First-principles data

Q: What does r2SCAN give for a Ga atom (neighbours O at 1.78, 1.80, 1.87 and 1.90 Å; nearest metal Ga at 2.99 Å; 2.41 Å from the defect) at interstitial H (charge +1; as a hydroxyl; nearest metals Ga at 2.4 Å, Ga at 2.4 Å, Ga at 2.8 Å, Ga at 3.0 Å and Ga at 3.3 Å) in amorphous Ga2O3 (remark: not checked against measurements; a learned potential made the glass; without the cell's charged background, about 0.2 eV higher per unit of positive charge; with the core hole its sign may differ)?
A: The ΔE<sub>B</sub>(Ga 1s, initial state) with respect to the pristine-film Ga average is 0.29 eV and the initial-state Ga 1s core-level shift (CLS) from the same atom's binding energy in the pristine structure is 0.43 eV.

Task: estimate the r2SCAN result for a Ga atom (neighbours O at 1.85, 1.88, 1.90 and 1.94 Å; nearest metal Ga at 2.87 Å; 3.09 Å from the defect) at interstitial H (charge +1; as a hydroxyl; nearest metals Ga at 2.4 Å, Zn at 2.5 Å, Ga at 3.0 Å, Ga at 3.1 Å and Ga at 3.2 Å) in amorphous gallium zinc oxide with an atomic Ga:Zn ratio of 5:1 (remark: not checked against measurements; a learned potential made the glass; without the cell's charged background, about 0.2 eV higher per unit of positive charge; with the core hole its sign may differ).
Answer: ΔE<sub>B</sub>(Ga 1s, initial state) with respect to the pristine-film Ga average 0.42 eV and initial-state Ga 1s core-level shift (CLS) from the same atom's binding energy in the pristine structure 0.58 eV